First-principles data

NiAuSn2 (P-3m1); r²SCAN+rVV10; density: 10.60 g/cm³; energy above competing phases: -24 meV/atom; cohesive energy: 4.09 eV/atom; states at Fermi level: 0.47 per eV per atom
PuNi2Ge2 (I4/mmm); r²SCAN; density: 10.32 g/cm³; energy above competing phases: 13 meV/atom; cohesive energy: 4.64 eV/atom; states at Fermi level: 1.00 per eV per atom
NbRuB (Pmma); r²SCAN; density: 9.32 g/cm³; energy above competing phases: 9 meV/atom; cohesive energy: 6.93 eV/atom; states at Fermi level: 0.52 per eV per atom
orthorhombic ZnSiN2 (Pmc21); r²SCAN; density: 4.92 g/cm³; cohesive energy: 4.84 eV/atom
tetragonal Al2MoO6 (P42/mnm); r²SCAN; density: 4.73 g/cm³; energy above competing phases: 60 meV/atom; cohesive energy: 6.03 eV/atom
cubic Sc4C3 (I-43d); r²SCAN; density: 3.84 g/cm³; energy above competing phases: -46 meV/atom; cohesive energy: 6.21 eV/atom
tetragonal Y2O2Te (I4/mmm); r²SCAN; density: 5.84 g/cm³; energy above competing phases: -108 meV/atom; cohesive energy: 6.49 eV/atom
monoclinic Na2ZnGeO4 (Pc); r²SCAN; density: 3.89 g/cm³; energy above competing phases: -20 meV/atom; cohesive energy: 4.25 eV/atom
monoclinic MnTi2S6 (C2/m); r²SCAN; density: 3.10 g/cm³; energy above competing phases: 22 meV/atom; cohesive energy: 4.61 eV/atom
orthorhombic LiN (Immm); MS2; density: 1.95 g/cm³; states at Fermi level: 0.19 per eV per atom
AgZnInTe3 (Cm); r²SCAN+rVV10; density: 5.87 g/cm³; energy above competing phases: 14 meV/atom; cohesive energy: 2.86 eV/atom
tetragonal HfZnAl2 (P4/mmm); r²SCAN; density: 7.58 g/cm³; energy above competing phases: -11 meV/atom; cohesive energy: 4.20 eV/atom; states at Fermi level: 0.24 per eV per atom